{"compound": "Si-Si bond oxidation by H2O2 in water (silicon cluster model SiH2(SiH3)-SiH3)", "system": "alternative path (not the lowest found) via multi-step oxidation, 3 extra explicit waters, 1 M etchant", "method": "DLPNO-CCSD(T)/CBS//B3LYP-D4 plus ωB97M-V/SMD solvation", "remark": "this method missed its lab check", "ΔG‡ at 25 °C (maximum rise in G from the reactants or any prior minimum) [kJ/mol]": 143.0}
{"compound": "the aqueous cleavage of the Si-C bond of Si(OH)3-CH2SiH3 (a cluster model of SiC or SiCO) by acid hydrolysis with H3O⁺", "system": "1 further explicit water, etchant at 1 mol/L, an alternative to the lowest path found, direct path with no adduct", "method": "PBE0-D3(BJ)/SMD//B3LYP-D4", "remark": "this method missed its lab check; with so few waters the separated reactants lie too high, so the etchant seems too reactive", "ΔG‡ at 25 °C (maximum rise in G from the reactants or any prior minimum) [kJ/mol]": 143.2}